acetic acid adsorbed on bare Rh(111), coverage 1.01 per nm², intact by vdW-DF2 => d_min(O_ads-Rh_surf) 2.25 Å